Q: What does DFT (r2SCAN) give for a Ga atom (bonded to 4 O; 3.21 Å from the defect) at interstitial H (charge +1; as a hydroxyl; nearest metals Zn at 2.5 Å, In at 2.7 Å, Ga at 3.2 Å, Ga at 3.4 Å and Zn at 3.5 Å) in amorphous InGaZnO4 of low density (5.24 g/cm³) (remark: not checked against measurements; a learned potential made the glass; without the cell's charged background, about 0.2 eV higher per unit of positive charge; with the core hole its sign may differ)?
A: The initial-state Ga 1s binding-energy shift (relative to its element's mean in the defect-free film) is 0.25 eV and the initial-state Ga 1s binding-energy shift (relative to the same atom without the defect) is 0.14 eV.